* Ta2SSe3 in Pm: PBE+D3(BJ) lattice constant a 5.887 Å, lattice constant b 3.390 Å, lattice constant c 6.496 Å, density 8.460 g/cm³, mean distance to the nearest neighbour 2.526 Å, β of the conventional cell 107.2 °
* hcp Y in P63/mmc: GGA-PBEsol lattice constant a 3.592 Å, lattice constant c 5.593 Å; vs lab value: a = 3.648 Å (α, powder, minor phase in V-Ti-Cr-Fe alloy, XRD Rietveld refinement)
* cubic perovskite BaRuO3 in Pm-3m, Pb substituting for Ba, 1 in 7: GGA-PBEsol lattice constant a 3.970 Å, mean distance from the doped site to its 12 nearest neighbours 2.786 Å, change in volume per atom -0.436 %
* beta-Sn-type InSb: GGA-PBE lattice constant a 5.923 Å, lattice constant c 3.231 Å, density 6.930 g/cm³, mean distance to the nearest neighbour 3.070 Å, shortest distance between two atoms 3.070 Å; vs lab value: InSb (zinc blende, F-43m): density = 5.74 g/cm³ (solid at melting point)